DFT results

magnesium-doped ZrO$_2$ in the polar Pca2_1 phase, Mg on 3.12% of cation sites with compensating V_O on 1.56% of O sites, (001) thin film, +3% epitaxial strain, one Zr$_{31}$MgO$_{63}$ SQS supercell, lowest unconstrained path found for ferroelectric switching of 32 f.u. / r2SCAN (remark: not checked against measurements; the path passes a structure below both polar states; its saddle is one of uniform reversal) / ferroelectric switching barrier: 8.3 meV per formula unit